1. HfO₂ in space group Pca2₁ (No. 29), (111) film at -1% biaxial strain, single domain, axis 1 the long one and 3 along the polarization as counted from fluorite: r²SCAN+rVV10 e33^clamped-ion 0.63 C/m², internal-strain contribution to the piezoelectric constant e33 -2.16 C/m², clamped-ion elastic stiffness C33 466 GPa
2. polar orthorhombic (Pca21) HfO2 with Sc on 18.8% of the cation sites and compensating vacancies on 4.69% of the O sites, stress-free, one quasi-random Hf26Sc6O61 cell, single domain, axis 1 the long one and 3 along the polarization as counted from fluorite: r²SCAN+rVV10 (remark: the polar phase is strongly distorted; a more distorted form of the stress-free polar phase is lower; functionals disagree widely) e33^clamped-ion 0.44 C/m², internal-strain contribution to the piezoelectric constant e33 0.33 C/m²
3. wurtzite-structure AlN with 50% of its cation sites occupied by Sc, stress-free, one quasi-random Al24Sc24N48 cell, single domain: r²SCAN+rVV10 e33^clamped-ion -0.36 C/m², internal-strain contribution to the piezoelectric constant e33 4.31 C/m², clamped-ion elastic stiffness C33 317 GPa
4. cation-codoped polar orthorhombic HfO₂ containing Y (6.25% of cation sites) and Nb (6.25% of cation sites), (001) film at +2% biaxial strain, one quasi-random Hf28Y2Nb2O64 cell, single domain, axis 1 the long one and 3 along the polarization as counted from fluorite: r²SCAN+rVV10 e33^clamped-ion 0.58 C/m², internal-strain contribution to the piezoelectric constant e33 -2.76 C/m², clamped-ion elastic stiffness C33 430 GPa
5. wurtzite GaN doped with Si (6.25% of cation sites), charge-compensated by cation vacancies (2.08% of cation sites), stress-free, one quasi-random Ga44Si3N48 cell, single domain: r²SCAN+rVV10 e33^clamped-ion -0.83 C/m², internal-strain contribution to the piezoelectric constant e33 1.65 C/m², clamped-ion elastic stiffness C33 474 GPa
6. polar orthorhombic (space group No. 29) HfO₂ co-substituted with Gd (12.5% of cation sites) and Ge (6.25% of cation sites) plus compensating O-site vacancies (3.12% of O sites), stress-free, one quasi-random Hf26Gd4Ge2O62 cell, single domain, axis 1 the long one and 3 along the polarization as counted from fluorite: r²SCAN+rVV10 e33^clamped-ion 0.49 C/m², internal-strain contribution to the piezoelectric constant e33 -1.19 C/m², clamped-ion elastic stiffness C33 431 GPa
7. wurtzite-structure Al₀.₇₅Sc₀.₂₅N containing 8.33 at.% calcium and 8.33 at.% titanium relative to total cations, stress-free, one quasi-random Al28Sc12Ti4Ca4N48 cell, single domain: r²SCAN+rVV10 e33^clamped-ion -0.54 C/m², internal-strain contribution to the piezoelectric constant e33 2.92 C/m², clamped-ion elastic stiffness C33 351 GPa
8. HfO₂:La (Pca2₁, 12.5% cation-site substitution, 3.12% of O sites vacant for charge balance), (001) film at -2% biaxial strain, one quasi-random Hf28La4O62 cell, single domain, axis 1 the long one and 3 along the polarization as counted from fluorite: r²SCAN+rVV10 (remark: the polar phase is strongly distorted) e33^clamped-ion 0.44 C/m², internal-strain contribution to the piezoelectric constant e33 -0.33 C/m², clamped-ion elastic stiffness C33 456 GPa